{"compound": "BeB2O4", "space_group": "Pna21", "method": "DFT-r2SCAN", "shear elastic modulus [GPa]": 168, "modulus of elasticity [GPa]": 397}
{"compound": "IrMgSbS3", "space_group": "P21", "method": "r2SCAN+rVV10", "shear elastic modulus [GPa]": 61, "modulus of elasticity [GPa]": 153}
{"compound": "Ta3Ti2", "space_group": "R-3m", "method": "r2SCAN+rVV10", "shear elastic modulus [GPa]": 44, "modulus of elasticity [GPa]": 121}
{"compound": "ZnPtV6", "space_group": "Pm-3", "method": "DFT-r2SCAN", "shear elastic modulus [GPa]": 97, "modulus of elasticity [GPa]": 245}
{"compound": "LiGa3As2Se2", "space_group": "P-4m2", "method": "r2SCAN+rVV10", "shear elastic modulus [GPa]": 29, "modulus of elasticity [GPa]": 74}
{"compound": "K3Sb7O9S3", "space_group": "P63", "method": "DFT-r2SCAN", "shear elastic modulus [GPa]": 14, "modulus of elasticity [GPa]": 35}
{"compound": "Zr2BeSiTe", "space_group": "P-6m2", "method": "DFT-r2SCAN", "shear elastic modulus [GPa]": 91, "modulus of elasticity [GPa]": 218}
{"compound": "potassium hydride", "space_group": "P63/mmc", "method": "DFT-r2SCAN", "shear elastic modulus [GPa]": 10, "modulus of elasticity [GPa]": 25}